First-principles data

TaSeS (P63mc); r2SCAN+D4 (remark: the magnetic order is undecided); largest atomic moment: 0.33 μB; magnetisation: 0.14 T; size of the spin polarisation at Fermi level: 48 %; lead of parallel spins over the best other order: 1 meV per magnetic atom